Computed values

C₂₄H₂₂O₁₂P₄Rb₂ [P1̄, #2] by r2SCAN+rVV10 -> E above hull 110 meV per atom, cohesive energy per atom 5.16 eV atom⁻¹, ρ 2.03 g/cm³
K₃NdP₂S₈ [P2₁/c, #14] by r2SCAN+rVV10 shifted to the HSE06 gap (remark: 4f levels left out) -> direct absorption edge (α = 1 μm⁻¹) 3.82 eV, calculated offset of the absorption onset above the band gap 0.36 eV, direct absorption edge (α = 10 μm⁻¹) 4.30 eV, α at 589 nm (direct transitions only) 0.00 per μm, limiting efficiency of a 0.5-micrometre-thick solar cell based on the direct absorption spectrum 0.4 %